Within ωB97M-V/C-PCM//B3LYP-D4 with no outer waters and a literature proton hydration energy, the aqueous equilibrium [Fe(H2O)6]³⁺ ⇌ [Fe(OH)(H2O)5]²⁺ + H⁺ (remark: the same calculation in ωB97M-V/SMD missed its lab check) is found to have a pKa at 25 °C of -16.2. Within PBE0-D3(BJ)/SMD//B3LYP-D4 with no outer waters and a literature proton hydration energy, the solution-phase equilibrium [TaOCl(OH)$_3$(H$_2$O)]⁻ ⇄ [TaOCl(OH)$_4$]²⁻ + H⁺ (solvent: water) (remark: the same calculation in ωB97M-V/SMD missed its lab check; the method's mean absolute error on like measurements is 4.1 log units) is found to have a pKa at 25 °C of 9.1. the aqueous equilibrium C2H10N2²⁺ ⇌ C2H9N2⁺ + H⁺ (ligand, in any protonation state: ethylenediamine) was studied in r²SCAN-D4/SMD//B3LYP-D4 with no outer waters and a literature proton hydration energy (remark: the same calculation in ωB97M-V/SMD missed its lab check; the method's mean absolute error on like measurements is 3.4 log units), where its pKa at 25 °C equals 4.7. Within ωB97M-V/SMD//B3LYP-D4 with 12 explicit outer waters, the reaction [Cu(C$_6$H$_5$N$_3$)(H$_2$O)$_2$]⁺ ⇌ [Cu(C$_6$H$_4$N$_3$)(H$_2$O)] + H$_2$O + H⁺ in aqueous solution (ligand, in any protonation state: benzotriazole) (remark: this method missed its lab check; the method's mean absolute error on like measurements is 1.6 log units) is found to have a pKa at 25 °C of 4.7 and a standard Gibbs energy of reaction at 25 °C of 27.0 kJ/mol. the ionization of [Ge(HO$_2$)(OH)$_3$(H$_2$O)] in water to its conjugate base [Ge(HO$_2$)(OH)$_4$]⁻ and H⁺ (ligand, in any protonation state: peroxide) was studied in ωB97M-V/SMD//B3LYP-D4 with 12 explicit outer waters plus a DLPNO-CCSD(T) correction found without them (remark: the same calculation in ωB97M-V/SMD missed its lab check; the method's mean absolute error on like measurements is 1.9 log units), where its pKa at 25 °C equals 5.9. the loss of H⁺ from [PdCl(H$_2$O)$_3$]⁺ to give [PdCl(OH)(H$_2$O)$_2$] in water was studied in ωB97M-V/SMD//B3LYP-D4 with 12 explicit outer waters plus a DLPNO-CCSD(T) correction found without them (remark: the same calculation in ωB97M-V/SMD missed its lab check; the method's mean absolute error on like measurements is 1.9 log units), where its pKa at 25 °C equals 4.4. the aqueous protolytic equilibrium [Ir(OH)$_2$(H$_2$O)$_4$]²⁺ ⇄ [Ir(OH)$_3$(H$_2$O)$_3$]⁺ + H⁺ was studied in PBE0-D3(BJ)/SMD//B3LYP-D4 with 12 explicit outer waters (remark: the same calculation in ωB97M-V/SMD missed its lab check; the method's mean absolute error on like measurements is 2.2 log units), where its pKa at 25 °C equals 0.3. the aqueous equilibrium [Zr(OH)(H2O)6]³⁺ + H2O ⇌ [Zr(OH)2(H2O)6]²⁺ + H⁺ was studied in ωB97M-V/SMD//B3LYP-D4 with 12 explicit outer waters (remark: this method missed its lab check; the method's mean absolute error on like measurements is 1.6 log units; a structure keeps a stray imaginary mode), where its pKa at 25 °C equals 1.2 and its standard Gibbs energy of reaction at 25 °C equals 6.8 kJ/mol. the aqueous equilibrium [Fe(NH3)3(H2O)3]²⁺ ⇌ [Fe(NH3)3(OH)(H2O)2]⁺ + H⁺ was studied in ωB97M-V/SMD//B3LYP-D4 with 12 explicit outer waters (remark: this method missed its lab check; the method's mean absolute error on like measurements is 1.6 log units), where its pKa at 25 °C equals 8.1 and its standard Gibbs energy of reaction at 25 °C equals 46.4 kJ/mol. the ionization of [Ti(C$_6$H$_5$O$_7$)(OH)(H$_2$O)$_2$] in water to its conjugate base [Ti(C$_6$H$_5$O$_7$)(OH)$_2$(H$_2$O)]⁻ and H⁺ (ligand, in any protonation state: citrate) was studied in PBE0-D3(BJ)/SMD//B3LYP-D4 with 12 explicit outer waters (remark: the same calculation in ωB97M-V/SMD missed its lab check; the method's mean absolute error on like measurements is 2.2 log units), where its pKa at 25 °C equals 3.2. the aqueous protolytic equilibrium [Ga(NO$_3$)(H$_2$O)$_5$]²⁺ ⇄ [Ga(NO$_3$)(OH)(H$_2$O)$_4$]⁺ + H⁺ (ligand, in any protonation state: nitrate) was studied in r²SCAN-D4/SMD//B3LYP-D4 with 12 explicit outer waters (remark: the same calculation in ωB97M-V/SMD missed its lab check; the method's mean absolute error on like measurements is 2.6 log units), where its pKa at 25 °C equals 1.9. Within ωB97M-V/SMD//B3LYP-D4 with no outer waters and a literature proton hydration energy, the aqueous equilibrium [MgF(H2O)5]⁺ ⇌ [MgF(OH)(H2O)4] + H⁺ (remark: this method missed its lab check; the method's mean absolute error on like measurements is 4.1 log units) is found to have a pKa at 25 °C of 13.8 and a standard Gibbs energy of reaction at 25 °C of 78.9 kJ/mol. the solution-phase equilibrium [CrO$_2$(O$_2$)(OH)]⁻ ⇄ [CrO$_3$(O$_2$)]²⁻ + H⁺ (solvent: water) (ligand, in any protonation state: peroxide) was studied in r²SCAN-D4/SMD//B3LYP-D4 with 12 explicit outer waters (remark: the same calculation in ωB97M-V/SMD missed its lab check; the method's mean absolute error on like measurements is 2.6 log units), where its pKa at 25 °C equals 7.6. the loss of H⁺ from [Ag(NH$_3$)(H$_2$O)]⁺ to give [Ag(NH$_3$)(OH)] in water was studied in PBE0-D3(BJ)/SMD//B3LYP-D4 with 12 explicit outer waters (remark: the same calculation in ωB97M-V/SMD missed its lab check; the method's mean absolute error on like measurements is 2.2 log units), where its pKa at 25 °C equals 6.8. the ionization of [Sb(OH)$_5$(H$_2$O)] in water to its conjugate base [Sb(OH)$_6$]⁻ and H⁺ was studied in PBE0-D3(BJ)/SMD//B3LYP-D4 with no outer waters and a literature proton hydration energy (remark: the same calculation in ωB97M-V/SMD missed its lab check; the method's mean absolute error on like measurements is 4.1 log units), where its pKa at 25 °C equals 2.6. Within PBE0-D3(BJ)/SMD//B3LYP-D4 with 12 explicit outer waters, the loss of H⁺ from [MgCl(H$_2$O)$_5$]⁺ to give [MgCl(OH)(H$_2$O)$_4$] in water (remark: the same calculation in ωB97M-V/SMD missed its lab check; the method's mean absolute error on like measurements is 2.2 log units) is found to have a pKa at 25 °C of 8.7. the reaction [CeF3(H2O)3] ⇌ [CeF3(OH)]⁻ + 2 H2O + H⁺ in aqueous solution was studied in ωB97M-V/SMD//B3LYP-D4 with no outer waters and a literature proton hydration energy (remark: this method missed its lab check; the method's mean absolute error on like measurements is 4.1 log units), where its pKa at 25 °C equals 12.7 and its standard Gibbs energy of reaction at 25 °C equals 72.4 kJ/mol. Within r²SCAN-D4/SMD//B3LYP-D4 with no outer waters and a literature proton hydration energy, the acid dissociation [Y(OH)$_3$(H$_2$O)$_4$] ⇌ [Y(OH)$_4$(H$_2$O)$_2$]⁻ + H$_2$O + H⁺ in aqueous solution (remark: the same calculation in ωB97M-V/SMD missed its lab check; the method's mean absolute error on like measurements is 4.0 log units) is found to have a pKa at 25 °C of 12.6. Within LC-ωPBE-D3(BJ)/SMD//B3LYP-D4 with no outer waters and a literature proton hydration energy, the aqueous protolytic equilibrium [Cd(C$_3$H$_4$N$_2$)(H$_2$O)$_5$]²⁺ ⇄ [Cd(C$_3$H$_3$N$_2$)(H$_2$O)$_5$]⁺ + H⁺ (ligand, in any protonation state: pyrazole) (remark: the same calculation in ωB97M-V/SMD missed its lab check; the method's mean absolute error on like measurements is 4.1 log units) is found to have a pKa at 25 °C of 11.5. the aqueous protolytic equilibrium [In(OH)(H$_2$O)$_5$]²⁺ ⇄ [In(OH)$_2$(H$_2$O)$_4$]⁺ + H⁺ was studied in ωB97M-V/SMD//B3LYP-D4 with 12 explicit outer waters (remark: this method missed its lab check; the method's mean absolute error on like measurements is 1.6 log units), where its pKa at 25 °C equals 3.1 and its standard Gibbs energy of reaction at 25 °C equals 17.9 kJ/mol. the ionization of [Cu(CH$_2$N$_5$)(H$_2$O)] in water to its conjugate base [Cu(CH$_2$N$_5$)(OH)]⁻ and H⁺ (ligand, in any protonation state: 5-aminotetrazolate) was studied in PBE0-D3(BJ)/SMD//B3LYP-D4 with no outer waters and a literature proton hydration energy (remark: the same calculation in ωB97M-V/SMD missed its lab check; the method's mean absolute error on like measurements is 4.1 log units), where its pKa at 25 °C equals 9.3. the loss of H⁺ from [Co(H$_2$PO$_4$)(H$_2$O)$_5$]⁺ to give [Co(HPO$_4$)(H$_2$O)$_5$] in water (ligand, in any protonation state: phosphate) was studied in LC-ωPBE-D3(BJ)/SMD//B3LYP-D4 with no outer waters and a literature proton hydration energy (remark: the same calculation in ωB97M-V/SMD missed its lab check; the method's mean absolute error on like measurements is 4.1 log units; a structure keeps a stray imaginary mode), where its pKa at 25 °C equals 5.4. the aqueous protolytic equilibrium [Ni(NH$_3$)$_2$(H$_2$O)$_4$]²⁺ ⇄ [Ni(NH$_3$)$_2$(OH)(H$_2$O)$_3$]⁺ + H⁺ was studied in ωB97M-V/SMD//B3LYP-D4 with no outer waters and a literature proton hydration energy (remark: this method missed its lab check; the method's mean absolute error on like measurements is 4.1 log units), where its pKa at 25 °C equals 11.8 and its standard Gibbs energy of reaction at 25 °C equals 67.3 kJ/mol. the aqueous equilibrium [BiF2(H2O)5]⁺ ⇌ [BiF2(OH)(H2O)2] + 2 H2O + H⁺ was studied in ωB97M-V/C-PCM//B3LYP-D4 with no outer waters and a literature proton hydration energy (remark: the same calculation in ωB97M-V/SMD missed its lab check), where its pKa at 25 °C equals -1.7.